First-principles data

At the r2SCAN+rVV10 level, Li2Mg(CO3)2·2H2O (P21/c) shows a magnetic moment per atom of 0.0 Bohr magnetons per atom.
At the r2SCAN level, a (10-2)-oriented ReVSi4 surface (P21/m) shows a γ_surf of 2.2 J m⁻².
As measured, BaSnO3 (cubic perovskite, Pm-3m) has a smallest direct gap of 3.5 eV (approximate). At the HSE06 level, barium tin oxide (BaSnO3) (P63/mmc) shows a calculated minimum direct band gap of 3.61 eV.
According to r2SCAN+rVV10, Au16Ag17Sr20 (Cm) has a magnetic moment per atom of 0.0 Bohr magnetons per atom.